Simulation summary

According to rev-vdW-DF2, an ordered monolayer of the alcohol C8H18O (R-OH → RO* + H*, R = octyl, H* on a surface anion) on bare tetragonal SrTiO3(001), TiO2-ended (remark: this kind of calculation missed its lab check) has a packing density with the lowest energy per molecule (out of 3.3 and 4.95) of 3.30 molecules/nm². According to rev-vdW-DF2, an ordered monolayer of the thiol C6HF5S (R-SH → RS* + H*, R = pentafluorophenyl, H* on a surface anion) on (-111) face of bare monoclinic ZrO2 (remark: this kind of calculation missed its lab check) has a packing density with the lowest energy per molecule (out of 2.25 and 3.38) of 2.25 molecules/nm². At the optB88-vdW on rev-vdW-DF2 geometries level, an ordered monolayer of the carboxylic acid C12H22O2 (R-COOH → RCOO* + ½ H2, R = undec-10-enyl) on clean Ag(111) (remark: this kind of calculation missed its lab check) shows a packing density with the lowest energy per molecule (out of 3.97, 4.63 and 5.56) of 5.56 molecules/nm². At the rev-vdW-DF2 level, an ordered monolayer of the alcohol C10H5F17O (R-OH → RO* + H*, R = 1H,1H,2H,2H-perfluorodecyl, H* on a surface anion) on bare (100) surface of MgO (remark: this kind of calculation missed its lab check; at one density or more, protons moved, so the layer isn't quite the equation's product) shows a packing density with the lowest energy per molecule (out of 2.84, 3.25 and 3.79) of 3.25 molecules/nm².